First-principles data

We ran DFT-PBEsol on a (110) thin film of Fe (iron) (about 14 Å thick, with Cu for the outermost Fe) and found that its vacuum work function is 4.83 eV. When a substitutional Br impurity at the Te site (3-fold site) in a sheet of Bi₂Te₃ (bismuth telluride) (16.7% Br) is calculated with DFT-PBEsol (remark: doubtful), the vacuum work function is 4.21 eV.